Computed values

With DFT-PBEsol, we obtain for Be1 Cd5 Te6 [#156] a V/N of 31.9 A^3/atom.

Calculations on Hg1 Mg1 Se1 Te1 [#25] with DFT-PBEsol yield a formation energy of -0.57 eV atom⁻¹.

With r²SCAN+SOC, we obtain for Al1 Co1 Cu1 Ti1 [#216] a near-Fermi-level density of states (DOS, window half-width ≈ 0.2 eV) of 0.856 states/eV per atom.

With HSE06+D3, we obtain for F4 Sn1 [#15] (P = 1 GPa) (remark: without LO-TO splitting) a maximum zone-center phonon frequency (no LO-TO splitting) of 558 cm⁻¹.

With vdW-DF2, we obtain for Mo3 Nb1 Se2 Te6 [#156] a near-Fermi-level density of states (DOS, window half-width ≈ 0.4 eV) of 0.394 states/eV per atom.

Calculations on Au1 Rh1 Ta1 [#107] with MACE-MPA-0 (machine-learned potential) yield a V/N of 16.5 A^3/atom.

With PET-OMAD-S (machine-learned potential), we obtain for Pt3 Ru1 [#129] (P = 5 GPa) a V/N of 14.3 A^3/atom.

With SevenNet-l3i5 (machine-learned potential), we obtain for Ba2 Ge1 O6 Sn1 [#123] a VRH shear modulus G of 95.66 GPa, a polycrystalline Young's modulus (Hill) of 233.9 GPa, a C11 of 254.3 GPa, a C12 of 87.20 GPa, a C13 of 84.35 GPa and a C33 of 243.8 GPa.